## InGaZnO$_4$ in the amorphous phase, O atom (bonded to 1 In, 1 Ga and 1 Zn; 2.80 Å from the defect) at an O vacancy holding two H (charge 0; as two H on metals; the missing O was bonded to 2 In, 1 Ga and 1 Zn; nearest metals In at 2.1 Å, Zn at 2.2 Å, Ga at 2.3 Å, In at 2.6 Å and Zn at 3.0 Å)
LAK on r2SCAN geometries results
remark: such values missed their lab check; a learned potential made the glass
C_Q(¹⁷O): 4.33 MHz

## sodium- and aluminum-codoped wurtzite ZnO, with 8.33% and 8.33% of cation sites occupied, respectively, fully relaxed, single Zn$_{40}$Na$_4$Al$_4$O$_{48}$ SQS, single domain
r2SCAN+rVV10 results
remark: this method missed its lab check
piezoelectric coefficient d$_{33}$: 14.6 pm/V
piezoelectric coefficient d$_{31}$: -6.8 pm/V
piezoelectric coefficient d$_{15}$: -13.5 pm/V
d33,f (clamped film, along c): 7.05 pm/V

## gaseous CrBr, name: chromium monobromide
r2SCAN-D4//ωB97X-D3(BJ) results
remark: not checked against measurements; a ground state's spin is unsure
adiabatic electron affinity: 1.30 eV
anion vertical detachment energy: 1.50 eV

## In2O3 (Ia-3) with Mo on 6.25% of the In sites (1.9×10²¹ cm⁻³), periodic array of neutral dopants, site beside 6 O, at the undoped r2SCAN lattice, site symmetry -3, no spin-orbit coupling
TASK on r2SCAN geometries results
remark: not checked against measurements; another form is close in energy, and other methods may prefer it; the conduction band edge is ill-defined
lowest majority-spin CBM sublevel shift (doped minus undoped): -0.223 eV
majority-spin spectral weight of the lowest CBM sublevel: 22 %
dopant-induced energy shift of the second-lowest level arising from conduction-band-edge splitting in the majority-spin channel: 0.209 eV
spectral weight of the second-lowest level into which the conduction band edge splits (majority spin): 76 %

## bond-breaking step Al(CH$_3$CH(CH$_2$)CH$_3$)Br$_2$_ads → Al(CH$_3$CH(CH$_2$)CH$_3$)Br_ads + Br_ads on the Al/Sc-terminated Al$_3$Sc(111) slab
RPBE//rev-vdW-DF2 results
activation barrier relative to the adsorbed reactant: 0.08 eV
transition-state level on the energy profile, with the gas-phase reactant as zero: -0.67 eV

## near-interfacial oxygen vacancy in the Al$_2$O$_3$/Al$_{0.25}$Ga$_{0.75}$N(0001) system, 2.7 Å inside the a-Al$_2$O$_3$ layer, measured from interface 1 with the Ga-face (0001) of Al$_{0.25}$Ga$_{0.75}$N, site bonded to 4 Al atoms
r2SCAN meta-GGA results
remark: one site in one model; one charge is only metastable; not converged with the cell's size; a lower structure may be missing; the same calculation in HSE06 missed its lab check
ε(+2/+1) − E$_{VBM}$, Al$_{0.25}$Ga$_{0.75}$N: 3.61 eV

## CN adsorbed on Mo(110) already carrying 10.7 O adatoms per square nanometre, A = 1.12 nm²
rev-vdW-DF2 results
remark: the layer has a lower arrangement that the search missed
closest C(ads)–Mo(surf) contact: 2.04 Å
closest N(ads)–Mo(surf) contact: 2.10 Å
internal C-N bond length of the adsorbate: 1.26 Å

## an isolated pair of neutral Cr and Ni atoms, lowest electronic state found, head-on collision, by centre-of-mass energy
scalar-relativistic CCSD(T) results
remark: not checked against measurements
distance of closest approach at 30 eV: 1.144 Å
distance of closest approach at 100 eV: 0.915 Å
distance of closest approach at 300 eV: 0.707 Å
distance of closest approach at 1000 eV: 0.516 Å
distance of closest approach at 3000 eV: 0.3597 Å

## H_i in a-Ga$_2$O$_3$, avg. over sites
r2SCAN meta-GGA results
remark: a learned potential made the glass; not checked against measurements; the RPA puts such levels lower in energy
E$_{CBM}$ - E(+1/−1): -0.27 eV
(+1/-1) charge transition level below the conduction band minimum, after any downhill hop in each charge state: -0.27 eV
depth of the (+1/-1) level below the conduction band edge with only the hydride included in charge state -1: -0.39 eV

## SiH$_4$ adsorbed on H-terminated Ge(110), with one H on each top Ge atom, molecularly adsorbed at 0.74 per nm²
r2SCAN+rVV10 results
closest nonbonded contact between adsorbate Si and surface H: 3.01 Å
largest Δd(Si-H) on adsorption: 0.002 Å

## normal Al-O bond near the interface of a-Al$_2$O$_3$ on a-In$_3$GaZn$_2$O$_8$, 2.8 Å into the amorphous Al2O3 from interface 2, total charge 0, reaction: Al-O + H2 → Al-H + H-O
HISS results
remark: one path at one site in one model; the products have a lower arrangement; not checked against measurements
E$_{FS}$ relative to neutral site + H$_2$(g): 1.85 eV

## gas-phase dissociation MoCpH(CO)2⁻ → MoCp(CO)2⁻ + H
ωB97M-V//ωB97X-D3(BJ) results
remark: not checked against measurements
0 K dissociation energy: 3.04 eV

## CH$_3$NH(a) → CH$_3$(a) + NH(a), CoAl(110), Al/Co termination
RPBE//rev-vdW-DF2 results
activation barrier relative to the adsorbed reactant: 1.40 eV

## a-SiO$_2$ (4.1 OH/nm²), reaction C5H9O2* + H2 → tBuCOOH + H* at a full inhibitor layer of pivalic acid (bound by tBuCOOH + OH* → C5H9O2* + H2O; 2.8 per nm²), surface cell area 1.45 nm², p = 10 Pa
transition-state theory on rev-vdW-DF2//r2SCAN+rVV10 results
remark: r2SCAN+rVV10 missed its lab check on layers' densities and losses; one patch of a glass that a learned potential made; the loss may only thin the layer; the slab has a lower form
log10(net TOF / s⁻¹) at 150 °C, without competing reactions: -18.8
log10(net TOF / s⁻¹) at 250 °C, without competing reactions: -14.8
log10(net TOF / s⁻¹) at 350 °C, without competing reactions: -12.1
log10(net TOF / s⁻¹) at 450 °C, without competing reactions: -10.1

## Si-I, Sc at an interstitial site (Sc$_{i}$), total magnetic moment 1 μB for q = +2 and 2 μB for q = +1
DD-r2SCAN + one-dimensional multiphonon theory with HSE06 coupling results
remark: the spin is unsure; from an extrapolated curve; other routes probably dominate; such values missed their lab check badly, and real capture can be far faster
direct nonradiative multiphonon hole capture cross section at room temperature, initial charge state +1: 3.1e-23 cm²

## gas-phase reaction Mo(OEt)6 → Mo(OEt)5 + OEt
a collision-limit estimate on ωB97M(2)//PBE0-D3(BJ) results
remark: not checked against measurements
upper-limit estimate of log10(k$_∞$ / s⁻¹) at T = 200 °C: -4.7
upper-limit estimate of log10(k$_∞$ / s⁻¹) at T = 300 °C: -0.2
upper-limit estimate of log10(k$_∞$ / s⁻¹) at T = 400 °C: 3.0